[DFT-HSE06] rutile-type ruthenium oxide (remark: doubtful: it includes the strain energy of another functional's geometry): formation energy from the elements = -1.03 eV per atom; vs experiment: formation enthalpy -72.8 kcal/mol (298 K)
[DFT-r2SCAN] tetragonal La2PdPtGa2N2 (P-4m2, #115), 1 + 1 superlattice: V/N = 17.6 Å^3/atom
[DFT-HSE06] In3Ga3As2Sb4 (C222), 2 + 2 superlattice: DOS within ~0.4 eV of EF = 0.354 states/eV per atom
[DD-RSH-CAM] SrPbH2O2ClBr (P3m1), 1 + 1 superlattice: median optical transition energy E_med = 10.41 eV
[PET-OMat-S (machine-learned potential)] trigonal Zr6SnPb (P-3m1, #164), 2 + 2 superlattice: formation energy from the elements = -0.26 eV per atom
[DFT-r2SCAN] monoclinic BaSr2TeS2 (Cc, #9): direction-averaged hole mass mh (harmonic mean) = 0.557 m₀
[PET-OMat-S (machine-learned potential)] tetragonal MnCo2Ga4 (P4/mmm, #123): elastic stiffness c44 = 81.08 GPa, Poisson's ratio (Voigt–Reuss–Hill average) = 0.292, speed of sound (longitudinal, polycrystalline) = 4.743 km/s, vt (polycrystal) = 2.570 km/s, Debye temperature (elastic) = 357.4 K
[DFT-r2SCAN] orthorhombic Co3Cu (Imm2, #44): magnetization M = 1.35 μ_B/atom